When the gas-phase dissociation Hf(NEt2)2 → Hf(NEt2) + NEt2 is calculated with ωB97M-V//ωB97X-D3(BJ) (remark: not checked against measurements), the bond dissociation energy D_0 is 3.73 eV.
We ran r2SCAN-D4//ωB97X-D3(BJ) on the gas-phase dissociation HfCl3(NC4H8) → HfCl3 + NC4H8 (ligand: pyrrolidino) (remark: not checked against measurements) and found that its bond dissociation energy D_0 is 3.98 eV.
We ran B2GP-PLYP-D3(BJ)//ωB97X-D3(BJ) on (SiF3)2O(g) dissociating to SiF3O(g) and SiF3(g) (parent molecule: hexafluorodisiloxane) (remark: not checked against measurements) and found that its bond dissociation energy D_0 is 6.44 eV.
We ran PBE0-D3(BJ)//ωB97X-D3(BJ) on Ru(CO)5(g) dissociating to Ru(CO)4(g) and CO(g) (remark: not checked against measurements) and found that its bond dissociation energy D_0 is 1.44 eV.
When the gas-phase dissociation SiI(OMe)2 → Si(OMe)2 + I is calculated with CCSD(T)//ωB97X-D3(BJ) (remark: not checked against measurements), the bond dissociation energy D_0 is 1.21 eV.
When bond breaking in a free CrH molecule to give neutral Cr and H atoms is calculated with CCSD(T)//ωB97X-D3(BJ) (remark: not checked against measurements), the bond dissociation energy D_0 is 2.22 eV.
When the gas-phase dissociation AuCl(PH3) → Au(PH3) + Cl is calculated with ωB97M-V//ωB97X-D3(BJ) (remark: not checked against measurements), the bond dissociation energy D_0 is 4.50 eV.
We ran PBE0-D3(BJ)//ωB97X-D3(BJ) on the gas-phase dissociation AcOEt → OEt + CH3CO (parent molecule: ethyl acetate) (remark: not checked against measurements; a structure keeps a stray imaginary mode) and found that its bond dissociation energy D_0 is 4.07 eV.
When N atom loss from gaseous ClCN to form CCl (parent molecule: cyanogen chloride) is calculated with ωB97M-V//ωB97X-D3(BJ) (remark: not checked against measurements), the bond dissociation energy D_0 is 7.92 eV.
When the gas-phase dissociation MoMe3 → MoMe2 + CH3 is calculated with ωB97M-V//ωB97X-D3(BJ) (remark: not checked against measurements), the bond dissociation energy D_0 is 2.51 eV.
We ran B2GP-PLYP-D3(BJ)//ωB97X-D3(BJ) on the gas-phase dissociation SiCl2(NMe2) → SiCl(NMe2) + Cl (remark: not checked against measurements) and found that its bond dissociation energy D_0 is 2.67 eV.
When the gas-phase dissociation Si(O)H → SiO + H is calculated with PBE0-D3(BJ)//ωB97X-D3(BJ) (remark: not checked against measurements), the bond dissociation energy D_0 is 1.05 eV.